DFT results

Nb2Se3Te in P3m1, Bi substituting for Se (site 3 of 3), 16.7% Bi by rev-vdW-DF2 (remark: doubtful: the average over energy may be far from the value at the Fermi level itself, and can even change the other way) -> electronic DOS in a window of about ±0.4 eV centered on the Fermi energy 0.723 states/eV per atom
orthorhombic ZnCd2Te3 (010) in Imm2, 20.2 Å film by bond-order (force field) -> surface formation energy 0.6 J m-2
TiAuAg2 in P4/mmm, (110) surface, 4.8 Å film by DFT-PBEsol -> E_vac − E_F 4.3 eV
rhombohedral In2AgLi2 in R3m, V_Li× (8-fold site), 35-atom cell by DFT-PBE -> electronic DOS in a window of about ±0.4 eV centered on the Fermi energy 0.254 states/eV per atom